crystal  symmetry  theory  remark  ΔH_mix relative to RbLiTe (P4/nmm) and RbLiSe (P4/nmm) [meV atom⁻¹]
ordered RbLiTe0.25Se0.75  I4mm  WC  doubtful: it includes the strain energy of another functional's geometry  9.517